Calculated properties

| formula | symmetry | case | functional | remark | result |
|---|---|---|---|---|---|
| ZrReSe3Te | P3m1 | at 4 GPa | HSE06 hybrid DFT | - | calculated band gap 0.0 eV |
| Zr4PdAg | Cmmm | - | DFT-LDA | - | formation energy -0.3 eV/atom |
| Mg3CdSe2Te2 | R3m | - | DFT (PBEsol) | - | calculated smallest direct gap 1.111 eV |
| TiNb2Mn3 | P4/mmm | +0.5% [100] uniaxial strain | r2SCAN meta-GGA | without LO-TO splitting | highest zone-center phonon frequency 308 cm-1 |
| Si2CGe | P63mc | -2.25% (0001) biaxial strain | DFT (PBEsol) | - | resistivity from phonons at 300 K (in the basal plane) 34.63 μΩ cm; resistivity from phonons at 300 K (along c) 42.53 μΩ cm; electron-phonon coupling constant λ 0.749; electrons' mean free path at 300 K 4.143 nm |
| ordered HgS0.75Te0.25 | R3m | - | DFT (PBEsol) | - | elastic constant C44 11.51 GPa; Poisson's ratio (Hill average) 0.380; longitudinal speed of sound in a polycrystal 3.047 km/s; transverse speed of sound in a polycrystal 1.343 km/s; elastic Debye temperature 149.5 K |
| Ca2AlGaSb2O10 | C2 | - | r2SCAN meta-GGA | - | volume 13 Å³/atom |
| Y3InN | Pm-3m | - | AM05+U | - | lowest optical phonon at the zone centre (negative if imaginary) 113.8 cm⁻¹ |
| Co3Ir | P-6m2 | - | DFT-LDA | - | net magnetic moment 1.2 μB/atom |
| defect chalcopyrite CdAl2Te4 | I-4 | - | HSE06 hybrid DFT | doubtful: it includes the strain energy of another functional's geometry | formation energy -0.6 eV/atom |
| ZrPt3S8 | P-3m1 | - | rev-vdW-DF2 | - | formation energy -0.8 eV/atom |
| Ni2B | I4/mcm | - | HISS | without LO-TO splitting | highest zone-center phonon frequency 465 cm-1 |
| Ti3Sn | Pm-3m | -0.5% [111] uniaxial strain | DFT (PBEsol) | doubtful | mean Fermi velocity 1.918 10⁵ m/s |
| FeZn2 | Cmcm | - | r2SCAN meta-GGA | without LO-TO splitting | highest zone-center phonon frequency 265 cm-1 |
| ScKTe2 | P-3m1 | - | DFT (PBEsol) | - | mean electron effective mass 0.68 m_e |
| Ni2Pd7 | Fmmm | - | r2SCAN meta-GGA | - | volume 14 Å³/atom |
| YAlO3 | Pnma | at 9 GPa | HSE06 hybrid DFT | - | calculated smallest direct gap 7.428 eV |
| Ta5Pt3 | Cmmm | - | r²SCAN+SOC | - | formation energy -0.5 eV/atom |
| B2AsSb | R3m | -1.5% uniaxial strain along [1-100] | SOGGA | - | energy relative to the unstrained cell 2.746 meV/atom; uniaxial stress, positive in tension -3.731 GPa |
| Au3Cu | P4/mmm | - | SevenNet-l3i5 (machine-learned potential) | - | lowest optical phonon at the zone centre (negative if imaginary) 50.14 cm⁻¹ |
| CsTlIn2Cl4 | P2/m | - | DFT (PBEsol) | doubtful | mean electron effective mass 0.42 m_e |
| Cu3AlS4 | I-42m | - | HSE06 hybrid DFT | - | calculated band gap 0.0 eV |
| monoclinic AlNbO4 | C2/m | +1.5% uniaxial strain along [010] | r2SCAN meta-GGA | - | volume 12 Å³/atom |
| H3SBr | R3m | uniaxial strain ∥ [1-100]: +3%, transverse dimensions constant | PBEsol+D4 | without LO-TO splitting | highest zone-center phonon frequency 2029 cm-1 |